1. Mg3YLu2Ir2Au [Amm2]: PET-MAD-S 1.6 (machine-learned potential) S-wave velocity of the polycrystalline material 1.822 km s⁻¹, θ_D^el 223.5 K
2. NaNiO2 [Pmmn], (010) surface, 6.8 Å film: r²SCAN E_vac − E_CBM 3.8 eV
3. Cs₄KAu₅ [P4/mmm, no. 123]: WC (remark: without LO-TO splitting) top zone-centre optical mode 135 cm^-1
4. Ni₃AuBi₈(0001) slab [R3̄, no. 148], thickness t = 3.7 Å: GGA-PBEsol vacuum work function 3.9 eV
5. HgZnTe₂ [I4̄2d, no. 122]: Stillinger-Weber (force field) modulus of rigidity (Hill average) 16.94 GPa, Hill-averaged Young's modulus 45.40 GPa, stiffness matrix element C11 64.37 GPa, stiffness matrix element C12 36.72 GPa, stiffness matrix element C13 39.28 GPa, stiffness matrix element C33 66.07 GPa
6. IrGe₂ [Fm3̄m, no. 225]: r²SCAN electronic DOS in a window of about ±0.4 eV centered on the Fermi energy 0.413 states/eV per atom
7. Pt₄AgCu₅, (101)-oriented slab, t_film ≈ 8 Å, surface ∥ parent {501}_tet, Co replacing the outermost Cu: GGA-PBEsol vacuum work function 4.9 eV
8. Cd2SnSe2S2 [P1]: SOGGA11-X calculated band gap 3.6 eV